With DFT-r2SCAN, we obtain for Re on the In site in ordered In$_{0.25}$Al$_{0.75}$As (No. 215) (ordered phase of the alloy) a Bader charge of the Re atom (defect charge +2) of 0.59 e, a Bader charge of the Re atom (defect charge +1) of 0.52 e, a Bader charge of the Re atom (defect charge 0) of 0.43 e and a Bader charge of the Re atom (defect charge -1) of 0.32 e.